First-principles data

r²SCAN predicts that AlGaN2 (000-1) with a Ru2Si overlayer has an interface energy per unit area of 2.33 J/m2. r²SCAN gives ZnO (000-1) with a Mg2Cu overlayer an interface energy per unit area of -3.54 J/m2. r²SCAN predicts that ZnO (10-10) with a TaPt2 overlayer has an interface energy per unit area of 0.91 J/m2. r²SCAN gives ZnS (001) with a VPt overlayer an interface energy per unit area of 1.40 J/m2. r²SCAN gives GaAs (110) with a TaGe2 overlayer an interface energy per unit area of 1.10 J/m2. r²SCAN predicts that ZrRu on 3C-SiC(110) has an interface energy per unit area of 1.75 J/m2. r²SCAN predicts that NiBi2 on O-terminated diamond(001) has an interface energy per unit area of -1.34 J/m2. r²SCAN predicts that V3Sn on H-terminated diamond(111) has an interface energy per unit area of 1.04 J/m2. r²SCAN gives Ge (110) with an Y2C overlayer an interface energy per unit area of -0.86 J/m2. r²SCAN predicts that F-terminated diamond (110) with a NbAl3 overlayer has an interface energy per unit area of -3.57 J/m2. r²SCAN gives GaAs (100) with a PtSb overlayer an interface energy per unit area of 0.63 J/m2. r²SCAN predicts that CdSe (000-1) with a Sr overlayer has an interface energy per unit area of -3.63 J/m2. r²SCAN predicts that SiGe (110) with an YB12 overlayer has an interface energy per unit area of 1.33 J/m2. r²SCAN predicts that Si (100) with a NiSi2 overlayer, with Ba segregated at the interface has an interface energy per unit area of 0.75 J/m2. r²SCAN predicts that La2Ni3 on c-BN(001) has an interface energy per unit area of 2.64 J/m2. r²SCAN predicts that SiGe (100) with an AgZn overlayer has an interface energy per unit area of 0.85 J/m2. r²SCAN gives O-terminated diamond (100) with an YIn overlayer an interface energy per unit area of -7.10 J/m2. r²SCAN predicts that GaP (100) with a TiCr2 overlayer has an interface energy per unit area of -0.02 J/m2. r²SCAN predicts that RhSi on BeTe(001) has an interface energy per unit area of 1.54 J/m2. r²SCAN gives GaN (10-10) with a ScZn overlayer an interface energy per unit area of -1.33 J/m2. r²SCAN predicts that Si (110) with a TaS2 overlayer has an interface energy per unit area of 0.84 J/m2. r²SCAN gives TaPt2 on α-Ga2O3(0001) an interface energy per unit area of 1.35 J/m2. r²SCAN predicts that K on InGaAs2(001) has an interface energy per unit area of -0.42 J/m2. r²SCAN predicts that GaAs (100) with a Ni3B overlayer has an interface energy per unit area of 1.11 J/m2. r²SCAN gives β-Ga2O3 (100) with a LaZn4 overlayer an interface energy per unit area of -1.82 J/m2. r²SCAN predicts that InP (110) with a Nb3Sn overlayer has an interface energy per unit area of 0.09 J/m2. r²SCAN gives CdSe (0001) with a GdSi2 overlayer an interface energy per unit area of -1.10 J/m2. r²SCAN gives GaN (0001) with a TaNi2 overlayer an interface energy per unit area of 1.09 J/m2. r²SCAN predicts that β-Ga2O3 (-201) with an IrSn2 overlayer has an interface energy per unit area of 1.25 J/m2. r²SCAN gives AlSb (001) with a TiSe overlayer an interface energy per unit area of 0.54 J/m2. r²SCAN predicts that Ti3Pt5 on diamond(110) has an interface energy per unit area of 3.96 J/m2. r²SCAN predicts that AlN (0001) with a PtGe overlayer has an interface energy per unit area of 1.69 J/m2.